Calculated properties

Compound & System & Method & net charge on the Pt atom in reactant 1 by Hirshfeld partitioning [e] & d(O–H) of the reacting bond in the second reactant [Å] & Mayer bond index for the O-H bond that reacts in the second reactant & q$_{Hirshfeld}$(O) in reactant 2 [e] \\
\hline
gas-phase oxidative addition Pt(acac)2 + CH3OH → PtH(CH3O)(acac)2 & acac: acetylacetonate & ωB97X-D3(BJ) & 0.34 & 0.96 & 0.98 & -0.26 \\